Crystal  Symmetry  Theory  Remark  Surface energy [J m⁻²]
Cu2MnSiTe4(112)  I-42m  r²SCAN  may be polar  0.44